1. In2ScAlO6 [Cm], -2% uniaxial strain along [100]: GGA-PBE unit-cell edge length a 11.49 Å, b lattice parameter 3.187 Å, lattice constant c 6.859 Å, calculated density 5.425 g/cc, mean nearest-neighbour (NN) spacing 1.993 Å, minimum first-shell coordination distance d_min of Al 1.819 Å
2. PtNiSi₂ [Pmc2₁, no. 26], -2.4% uniaxial strain along [010]: GGA-PBE calculated energy band gap 0.00 eV
3. Fe2PtNi9 [Cmmm], -0.8% uniaxial strain along [100]: PET-OMat-S (machine-learned potential) V/N 11.4 A^3/atom
4. Cd₄Se₂STe [Pmm2, no. 25], +1.5% uniaxial strain along [100]: r2SCAN+D3(BJ) direction-averaged hole mass m_h (harmonic mean) 0.259 mₑ
5. Hf2AgIn [P4mm]: DFT-LDA calculated energy band gap 0.00 eV
6. GeSi5N8 [Pm], +0.75% biaxial strain in the (001) plane: GGA-PBEsol largest N–ligand distance in the first coordination shell 1.839 Å, strain along the (001) plane normal -0.562 %
7. ordered W₀.₇₅Mo₀.₂₅O₃ [P4/mmm, no. 123], +2.4% biaxial strain in the (110) plane, other dimensions held: r²SCAN mean nearest-neighbour (NN) spacing 1.930 Å, minimum first-shell coordination distance d_min of W 1.925 Å, largest W–ligand distance in the first coordination shell 1.948 Å
8. TaNbO5 [Cm]: rSCAN direction-averaged hole mass m_h (harmonic mean) 2.151 mₑ